Simulation summary

With PBEsol, we obtain for Br₆ITl (P1̄) (remark: doubtful) an electron effective mass of 0.78 m_e.